Simulation summary

Within r²SCAN+rVV10, the (105) surface plane of CoY2C [No. 71] (outermost layer a half layer of Y, subsurface a half layer of CoC, a half layer of Y and Y) is found to have an outer atoms move out from slab middle (Y) of -0.08 Å. Within r²SCAN, the (11-1) surface plane of Gd4B3C4 [No. 10] (outermost layer GdBC, subsurface Gd2BC2) is found to have an outer atoms move out from slab middle (C) of -0.06 Å, an outer atoms move out from slab middle (Gd) of -0.10 Å and an outer atoms move out from slab middle (B) of -0.07 Å. The (01-12) surface plane of strontium hexafluorogermanate [No. 148] (outermost layer F, subsurface 2 F) was studied in r²SCAN, where its outer atoms move out from slab middle (F) equals -0.21 Å. Within r²SCAN+rVV10, the (11-20) surface plane of Al4CdSb4S [No. 160] (outermost layer Al4CdSb4S, subsurface Al4CdSb4S) is found to have an outer atoms move out from slab middle (Cd) of -0.69 Å, an outer atoms move out from slab middle (Al) of -0.50 Å, an outer atoms move out from slab middle (Sb) of 0.32 Å and an outer atoms move out from slab middle (S) of -0.23 Å. Within r²SCAN, the (110) surface plane of rock-salt scandium monoselenide [No. 225] (outermost layer ScSe, subsurface ScSe) is found to have an outer atoms move out from slab middle (Sc) of -0.30 Å and an outer atoms move out from slab middle (Se) of 0.14 Å. Within r²SCAN, the (10-10) surface plane of Ga2Y [No. 191] (outermost layer Ga, subsurface Y) is found to have an outer atoms move out from slab middle (Ga) of 0.15 Å. Within r²SCAN, the (10-10) surface of Mg3Nb6O11 [P-3m1] (ending in half a plane of O over MgO) is found to have an outer atoms move out from slab middle (O) of -0.06 Å. Within r²SCAN+rVV10, the (101) surface plane of ordered GeTe0.8Se0.2 [No. 12] (outermost layer Ge5Te4Se, subsurface Ge5Te4Se) is found to have an outer atoms move out from slab middle (Ge) of -0.13 Å, an outer atoms move out from slab middle (Te) of 0.12 Å and an outer atoms move out from slab middle (Se) of -0.12 Å. Within r²SCAN, the (110) surface of AuIn2 [Fm-3m] (ending in AuIn2 over AuIn2) is found to have an outer atoms move out from slab middle (Au) of -0.08 Å and an outer atoms move out from slab middle (In) of 0.13 Å. The (110) surface plane of zirconium monoarsenide [No. 225] (outermost layer ZrAs, subsurface ZrAs) was studied in r²SCAN, where its outer atoms move out from slab middle (Zr) equals -0.29 Å and its outer atoms move out from slab middle (As) equals 0.16 Å. Within r²SCAN+rVV10, the (001) surface plane of GaSbS3 [No. 62] (outermost layer S, subsurface Sb) is found to have an outer atoms move out from slab middle (S) of -0.03 Å. The (1-11) surface plane of barium hexafluoroantimonate [No. 2] (outermost layer F, subsurface F and F) was studied in r²SCAN+rVV10, where its outer atoms move out from slab middle (F) equals 0.13 Å. The (110) surface of Al2TeSe4 [I4/m] (ending in half a plane of Te over Se) was studied in r²SCAN+rVV10, where its outer atoms move out from slab middle (Te) equals -0.39 Å. The (100) surface of Rb2WS4 [Pnma] (ending in RbS2 over S, half a plane of W and Rb) was studied in r²SCAN+rVV10, where its outer atoms move out from slab middle (S) equals -0.04 Å and its outer atoms move out from slab middle (Rb) equals 0.00 Å. Within r²SCAN, the (110) surface plane of Bi13O20 [No. 197] (outermost layer a half layer of Bi, subsurface 3 O) is found to have an outer atoms move out from slab middle (Bi) of -0.26 Å. The (001) surface plane of Al6Tc [No. 63] (outermost layer a half layer of Al, subsurface Al) was studied in r²SCAN, where its outer atoms move out from slab middle (Al) equals -0.25 Å. The (001) surface of BaMnP2O7 [P21/c] (ending in O over Ba) was studied in r²SCAN+U, where its outer atoms move out from slab middle (O) equals -0.34 Å. Within r²SCAN, the (10-11) surface plane of hcp cobalt metal [No. 194] (outermost layer Co, subsurface Co) is found to have an outer atoms move out from slab middle (Co) of -0.03 Å. Within r²SCAN, the (110) surface plane of cubic barium yttrium tantalate (outermost layer 2 O, subsurface Ba2YTaO2) is found to have an outer atoms move out from slab middle (O) of -0.18 Å. Within r²SCAN, the (100) surface plane of Ga2Ta3 [No. 127] (outermost layer a half layer of Ta, subsurface Ga) is found to have an outer atoms move out from slab middle (Ta) of -0.26 Å. Within r²SCAN, the (100) surface of Ho6Co2Al [Immm] (ending in Ho over Ho and Ho2Co2Al) is found to have an outer atoms move out from slab middle (Ho) of -0.38 Å. The (111) surface plane of dipalladium silicide [No. 129] (outermost layer Si, subsurface Pd) was studied in r²SCAN, where its outer atoms move out from slab middle (Si) equals -0.28 Å. The (010) surface of Fe10O11 [P-1] (ending in O over Fe and O) was studied in r²SCAN+U, where its outer atoms move out from slab middle (O) equals -0.08 Å. The (110) surface plane of rock-salt strontium monoselenide [No. 225] (outermost layer a half layer of SrSe, subsurface SrSe) was studied in r²SCAN+rVV10, where its outer atoms move out from slab middle (Sr) equals -0.21 Å and its outer atoms move out from slab middle (Se) equals -0.04 Å.